Within PET-MAD-S 1.6 (machine-learned potential), orthorhombic Zn2Sn2SSe2Te (#25) is found to have a formation energy of -0.36 eV/atom.
YCo2Si2 (I4/mmm) was studied in RPA@r2SCAN, where its formation energy equals -0.75 eV/atom.